Computed values

When an O atom (bonded to 2 In and 1 Ga; 2.54 Å from the defect) at interstitial H (charge -1; as H on metal; nearest metals In at 1.8 Å, In at 2.0 Å, Ga at 2.8 Å, In at 3.0 Å and In at 3.6 Å) in a-InGaO (In:Ga = 1:2) is calculated with r2SCAN (remark: such values missed their lab check; a learned potential made the glass; usually not the lowest form at this charge; includes a lasting rearrangement of the glass), the C_Q (e²qQ/h) of ¹⁷O is -3.56 MHz and the quadrupole asymmetry parameter η is 0.84.
We ran PBE0-D3(BJ) on the gas-phase reaction ReCp(CO)2(PEt3) → ReCp(CO)2 + PEt3 (remark: not checked against measurements) and found that its bond dissociation enthalpy (BDE) at 298 K is 311.3 kJ mol⁻¹ and its reaction entropy ΔS_r (298 K, 1 bar) is 202 J/(mol K).
When anatase-type TiO2 ((101) film at +3% biaxial strain, space group C2/m) is calculated with PBEsol (remark: not checked against measurements), the min. optical phonon freq. at Γ (24 atoms/cell, no NAC) is 46 cm^-1 and the highest Γ-point optical phonon frequency (24-atom cell, without LO-TO splitting) is 787 cm^-1.
When the reaction Mo(Cp)* + O* → Mo(cyclo[CCHCHCHCH])* + OH* on Mo(321) is calculated with RPBE//rev-vdW-DF2, the activation energy relative to the separately adsorbed reactants is 1.26 eV.
When the gas-phase reaction MoCl5 + SiF(OH)(OSiH3)2 → Mo(OSiF(OSiH3)2)Cl4 + HCl (second reactant: a molecular model of a silanol beside a fluoride; surface modeled: silica) is calculated with ωB97M-V//ωB97X-D3(BJ) (remark: not checked against measurements), the ΔH‡(298 K) relative to separated reactants on the doublet surface is 0.1 kJ mol⁻¹.
When an O vacancy in amorphous In-Ga-Zn oxide (In:Ga:Zn = 4:1:1) (174-atom sample no. 4, Fermi level at the conduction band minimum, against ½O2) is calculated with r2SCAN (remark: a learned potential made the glass; not checked against measurements; corrected for the glass's own relaxation), the defect formation energy at the lowest-energy site, q = +2 is 1.10 eV.
When one HF molecule in amorphous SiOCN network in which 11% of the atoms are hydrogen (simulation cell Si40O40N18C10H14) (at one cell's bottleneck, centred 2.55 Å from the nearest atom of the undisturbed glass, closest contact H to O 2.33 Å) is calculated with r2SCAN on r2SCAN+rVV10 geometries (remark: not checked against measurements; the glass is a bond-switching model; for the intact gas, which may also react with the glass), the gas permeation barrier, taken as the maximum insertion energy along the easiest path through the glass with respect to the free gas is -0.25 eV and the diffusion barrier (highest point on the lowest-barrier path through the glass, relative to the lowest-energy site) is 0.37 eV.
We ran HSE06 ΔSCF on r2SCAN+rVV10 geometries on a Si atom (bonded to 3 H and N; one of 2 alike) of intact adsorbed trisilylamine on hydroxylated monoclinic HfO2(-111) surface (2.3 terminal OH/nm², 2.3 bridging OH/nm²) (coverage 0.76 per nm²) (remark: not checked against measurements) and found that its Si 2p3/2 XPS chemical shift vs. the Si atom bonded to 3 H and N in the free SiH3(NSi2H6) molecule is -1.61 eV.